Sb2Se2S in P63mc / r2SCAN+rVV10 / mass density 5.47 g/cm^3 / decomposition energy (negative if stable) 24 meV per atom / atomization energy per atom 3.09 eV per atom
LiAlSiS4 in Pc / r2SCAN+rVV10 / mass density 2.17 g/cm^3 / decomposition energy (negative if stable) 15 meV per atom / atomization energy per atom 4.36 eV per atom
ordered Mg0.25Cd0.75Sb2 in C222 / r2SCAN+rVV10 / mass density 5.91 g/cm^3 / decomposition energy (negative if stable) 25 meV per atom / atomization energy per atom 2.43 eV per atom
Ru3ThB in Pm-3m / r²SCAN / mass density 11.92 g/cm^3 / decomposition energy (negative if stable) -70 meV per atom / atomization energy per atom 6.72 eV per atom / DOS at the Fermi level 0.52 per eV per atom
V3Sr2Ba2TlO12 in R-3m / r²SCAN / mass density 5.30 g/cm^3 / decomposition energy (negative if stable) 12 meV per atom / atomization energy per atom 5.83 eV per atom
CdSr4Si7 in P-6m2 / r²SCAN / mass density 3.84 g/cm^3 / decomposition energy (negative if stable) 31 meV per atom / atomization energy per atom 3.81 eV per atom / DOS at the Fermi level 0.39 per eV per atom
Sn2Pb2O7 in Fd-3m / r2SCAN+rVV10 / mass density 8.59 g/cm^3 / decomposition energy (negative if stable) 77 meV per atom / atomization energy per atom 4.48 eV per atom / DOS at the Fermi level 0.13 per eV per atom
OsPaSb3 in Pbcm / r²SCAN / mass density 11.06 g/cm^3 / decomposition energy (negative if stable) 56 meV per atom / atomization energy per atom 4.77 eV per atom / DOS at the Fermi level 0.46 per eV per atom
CoSrSi3 in I4mm / r²SCAN / mass density 4.57 g/cm^3 / decomposition energy (negative if stable) 109 meV per atom / atomization energy per atom 4.46 eV per atom / DOS at the Fermi level 0.39 per eV per atom
Y2Sr9O12 in P-3m1 / r2SCAN+rVV10 / mass density 5.16 g/cm^3 / decomposition energy (negative if stable) 15 meV per atom / atomization energy per atom 5.85 eV per atom
AlLuO3 in P63cm / r²SCAN / mass density 7.43 g/cm^3 / decomposition energy (negative if stable) 62 meV per atom / atomization energy per atom 6.84 eV per atom; vs lab value: AlLuO3 (perovskite, Pnma): density = 8.34 g/cm³ (single crystal)
AuPt2Ba2 in Cmce / r²SCAN / mass density 10.92 g/cm^3 / atomization energy per atom 4.58 eV per atom / DOS at the Fermi level 0.531 per eV per atom
MgZrOsSn in F-43m / r²SCAN / mass density 9.87 g/cm^3 / decomposition energy (negative if stable) 115 meV per atom / atomization energy per atom 5.00 eV per atom
AlSbAs2 in Pnma / r2SCAN+rVV10 / mass density 4.96 g/cm^3 / decomposition energy (negative if stable) 96 meV per atom / atomization energy per atom 3.38 eV per atom
MoW6Te14 in P63/m / HSE / mass density 8.69 g/cm^3 / decomposition energy (negative if stable) 27 meV per atom
BaCaAu4 in P6/mmm / r²SCAN / mass density 10.51 g/cm^3 / decomposition energy (negative if stable) -2 meV per atom / atomization energy per atom 3.76 eV per atom / DOS at the Fermi level 0.28 per eV per atom